{"compound": "Hg2SnS3", "space_group": "P-3m1", "system": "at the lattice parameters of Cd2SnS3", "method": "DFT (PBEsol)", "lowest optical phonon frequency at Γ (imaginary shown as negative) [cm-1]": 39.45}
{"compound": "CuCo3", "space_group": "R-3m", "method": "SevenNet-0 (machine-learned potential)", "lowest optical phonon frequency at Γ (imaginary shown as negative) [cm-1]": 45.16}
{"compound": "Hg2Mg2S3Se", "space_group": "P3m1", "method": "DFT (PBE)", "lowest optical phonon frequency at Γ (imaginary shown as negative) [cm-1]": 23.82}
{"compound": "LaBi2O4Cl", "space_group": "P4/mmm", "method": "PBEsol+D3(BJ)", "lowest optical phonon frequency at Γ (imaginary shown as negative) [cm-1]": 54.70}
{"compound": "indium arsenide", "system": "biaxially strained by -1.5% in the (001) plane", "method": "MACE-MPA-0 (machine-learned potential)", "lowest optical phonon frequency at Γ (imaginary shown as negative) [cm-1]": 207.5}
{"compound": "Bi2In4SeTe8", "space_group": "Cm", "method": "PET-OMat-S+D3(BJ) (machine-learned potential)", "lowest optical phonon frequency at Γ (imaginary shown as negative) [cm-1]": 18.65}
{"compound": "Ti4MoC5", "space_group": "R-3m", "method": "PET-MAD-S 1.6 (machine-learned potential)", "lowest optical phonon frequency at Γ (imaginary shown as negative) [cm-1]": 87.78}
{"compound": "CdSnSSe", "space_group": "P4/mmm", "method": "DFT (PBE)", "lowest optical phonon frequency at Γ (imaginary shown as negative) [cm-1]": -35.69}